Calculated properties

| compound | symmetry | case | method | result |
|---|---|---|---|---|
| rocksalt zirconium(IV) carbide | - | +2% [111] uniaxial strain | rev-vdW-DF2 | calculated bandgap 0.00 eV |
| orthorhombic WTi3O8 | Immm, No. 71 | - | vdW-DF2 | density of states within about 0.4 eV of the Fermi energy 0.548 states/eV per atom; spin polarization around the Fermi energy 17.71 %; maximum atom-resolved spin moment 0.410 μ_B |
| tetragonal HgPd3 | I4/mmm, No. 139 | - | DFT-LDA | density of states within about 0.2 eV of the Fermi energy 0.844 states/eV per atom; average Fermi velocity 3.271 10⁵ m/s |
| tetragonal Fe2CaSi2 | I4/mmm, No. 139 | -1% [100] uniaxial strain | TPSS | total magnetic moment per atom 0.63 μB/atom |